SrCaHfAlO6 in F-43m was studied in PBE, where its heat of formation equals -2.97 eV atom⁻¹.
Within PBE+D3+SOC, PbCd4S4Se in I-4m2 (remark: doubtful: it includes the strain energy of another functional's geometry) is found to have a heat of formation of -0.60 eV atom⁻¹.
Ga2BAsSb2 in P3m1 was studied in PBEsol, where its heat of formation equals 0.07 eV atom⁻¹.
Sc2InGaO6 in R3 was studied in PW91 (remark: doubtful: it includes the strain energy of another functional's geometry), where its heat of formation equals -2.61 eV atom⁻¹.
Pb3HfTi2O9 in P4mm was studied in LDA (remark: doubtful: it includes the strain energy of another functional's geometry), where its heat of formation equals -2.68 eV atom⁻¹.
Within MACE-MPA-0 (machine-learned potential), InAlZnO4 in R3m is found to have a heat of formation of -2.18 eV atom⁻¹.
Ga4P3N in P-43m was studied in PBE, where its heat of formation equals -0.29 eV atom⁻¹.
Bi5Sb3Te12 in Pm was studied in r2SCAN, where its heat of formation equals -0.18 eV atom⁻¹.
D023 TiAl3 was studied in r2SCAN (remark: doubtful: it includes the strain energy of another functional's geometry), where its heat of formation equals -0.45 eV atom⁻¹. In experiments on TiAl3 (γ, I4/mmm), the formation enthalpy is -142.3 kJ/mol.
Co2GeSi in P4/mmm was studied in PBEsol, where its heat of formation equals -0.28 eV atom⁻¹.
Within r2SCAN, GaVC2 in Cm (remark: doubtful: it includes the strain energy of another functional's geometry) is found to have a heat of formation of 0.25 eV atom⁻¹.
pyrite-type OsSe2 was studied in PET-MAD-S 1.6 (machine-learned potential), where its heat of formation equals -0.29 eV atom⁻¹. Experimentally, OsSe2 (Pa-3) has a formation enthalpy of -120.1 kJ/mol, or -0.4149 eV/atom (298.15 K).
Within PET-OMAD-S (machine-learned potential), ScAlN2 in Cm is found to have a heat of formation of -1.58 eV atom⁻¹.
SnSiC2 in P63mc was studied in PET-OMat-S+D3(BJ) (machine-learned potential), where its heat of formation equals 0.36 eV atom⁻¹.
ZrSi2O6 in C222 was studied in r2SCAN, where its heat of formation equals -3.13 eV atom⁻¹.
CuInO2 in P3m1 was studied in LDA, where its heat of formation equals -1.10 eV atom⁻¹.